At the DFT-PBE level, a Ca_Cs⁰ center in perovskite cesium calcium fluoride (35-atom simulation cell) shows a total spin magnetic moment of the cell of 1 Bohr magnetons.
According to optB88-vdW, a Fe_Mo center in 3R-molybdenum ditelluride [No. 160] (x_Fe = 14.3%) has a total spin magnetic moment of the cell of 2 Bohr magnetons and a largest local magnetic moment (spin contribution) of 1.837 Bohr magnetons.
At the DFT-PBEsol level, a Vac_Sc⁰ center (site 2 of 3) in InScN₂ [No. 8] (36-atom simulation cell) shows a total spin magnetic moment of the cell of 3 Bohr magnetons and a largest local magnetic moment (spin contribution) of 0.501 Bohr magnetons.
According to PBE+D4, a Sb_Se center (site 7 of 7) in BaGa₄Se₇ (BGSe) [No. 7] (1/14 substitution) (remark: doubtful) has a total spin magnetic moment of the cell of 0.290 Bohr magnetons and a largest local magnetic moment (spin contribution) of 0.059 Bohr magnetons.
At the DFT-PBEsol level, a neutral Sn vacancy in vacancy-ordered double perovskite Cs2SnBr6 [Fm-3m] (36-atom cell) (remark: doubtful: the run may have ended in a false, metastable or unconverged electronic or spin state) shows a total spin magnetic moment of the cell of 4.002 Bohr magnetons and a largest local magnetic moment (spin contribution) of 0.589 Bohr magnetons.
At the DFT-PBEsol level, a Vac_Mn⁰ center in MnNiF₄ [No. 65] (24-atom simulation cell) shows a total spin magnetic moment of the cell of 5 Bohr magnetons and a largest local magnetic moment (spin contribution) of 3.922 Bohr magnetons.
According to DFT-PBEsol, a Ce_Al center (site 3 of 3) in GaAl₃O₆ [No. 146] (1/12 substitution) has a total spin magnetic moment of the cell of 0.927 Bohr magnetons and a largest local magnetic moment (spin contribution) of 0.880 Bohr magnetons.
At the DFT-r2SCAN level, Sn substituting for P (site 3 of 3) in In3P2As [Pmm2] (1 in 8) (remark: doubtful: the moment doesn't fit the electron count, so bands are partly filled on this k-mesh) shows a total spin magnetic moment of the cell of 0.703 Bohr magnetons and a largest local magnetic moment (spin contribution) of 0.152 Bohr magnetons.
At the DFT-r2SCAN level, an Au_Mg center in MgCdSnSiO₆ [No. 146] (1/4 substitution) shows a total spin magnetic moment of the cell of 1 Bohr magnetons and a largest local magnetic moment (spin contribution) of 0.461 Bohr magnetons.
According to DFT-PBEsol, a Vac_Zn⁰ center (4-fold site) in Zn₂Sn₃O₈ [No. 186] (26-atom simulation cell) has a total spin magnetic moment of the cell of 2 Bohr magnetons and a largest local magnetic moment (spin contribution) of 0.361 Bohr magnetons.
According to LAK, V substituting for Hf (site 1 of 2) in Hf2Si3C5 [Cm] (1 in 6) has a total spin magnetic moment of the cell of 1 Bohr magnetons and a largest local magnetic moment (spin contribution) of 0.569 Bohr magnetons.
At the vdW-DF-cx level, Sc substituting for Ca in CaCH2O3Cl [C2/m] (1 in 4) shows a total spin magnetic moment of the cell of 1 Bohr magnetons and a largest local magnetic moment (spin contribution) of 0.209 Bohr magnetons.
According to DFT-PBEsol, a N_O center in periclase (magnesia) (1/16 substitution) has a total spin magnetic moment of the cell of 0.999 Bohr magnetons and a largest local magnetic moment (spin contribution) of 0.436 Bohr magnetons.
According to DFT-r2SCAN, a neutral Si vacancy (6-fold site) in GeSi5N8 [R-3m] (28-atom cell) (remark: doubtful) has a total spin magnetic moment of the cell of 4 Bohr magnetons.
At the DFT-PBE level, a neutral P vacancy in CaZnPI [R3m] (28-atom cell) (remark: doubtful) shows a total spin magnetic moment of the cell of 0.335 Bohr magnetons and a largest local magnetic moment (spin contribution) of 0.016 Bohr magnetons.
At the DFT-PBEsol level, a Vac_Ge⁰ center (6-fold site) in SnGe₅N₈ [No. 216] (28-atom simulation cell) (remark: doubtful: the moment doesn't fit the electron count, so bands are partly filled on this k-mesh) shows a total spin magnetic moment of the cell of 1.895 Bohr magnetons and a largest local magnetic moment (spin contribution) of 0.326 Bohr magnetons.